| compound | theory | remark | result |
|---|---|---|---|
| YNiSb(110) grown on Li2S(110) | r²SCAN+rVV10 with HSE06 band edges | - | valence-band offset (YNiSb minus Li2S) 2.93 eV; conduction-band offset (YNiSb minus Li2S) -0.990 eV |
| GdInO3(10-10) grown on MgSe(100) | r²SCAN+rVV10 with HSE06 band edges | 4f levels left out | valence-band offset (GdInO3 minus MgSe) -2.03 eV; conduction-band offset (GdInO3 minus MgSe) -1.03 eV |